[HSE06 hybrid DFT] regular Si atom (as a self-trapping site) near the interface of HfO2/SiO2 on Si(110), 0.2 Å into the amorphous HfO2 from interface 3, the second interface of SiO2 with HfO2, at a site bonded to 4 O, Fermi level at the VBM of Si (remark: one site in one model; not checked against measurements): formation energy referenced to the neutral as-built site, charge state 0 = 0.00 eV
[HISS] regular Al atom (as a self-trapping site) near the interface of amorphous Al2O3 on amorphous InGaZn4O7, 3.7 Å into the amorphous Al2O3 from interface 2, at a site bonded to 4 O, Fermi level at the VBM of amorphous InGaZn4O7 (remark: one site in one model; not checked against measurements): formation energy referenced to the neutral as-built site, charge state 0 = 0.00 eV
[r2SCAN meta-GGA] regular O atom (as a self-trapping site) near the interface of amorphous HfO2 on amorphous In3GaZn2O8, 1.3 Å into the amorphous In3GaZn2O8 from interface 1, at a site bonded to 1 Hf + 2 In, Fermi level at the VBM of amorphous In3GaZn2O8 (remark: one site in one model; not checked against measurements): formation energy referenced to the neutral as-built site, charge state +2 = 1.47 eV, formation energy referenced to the neutral as-built site, charge state 0 = 0.00 eV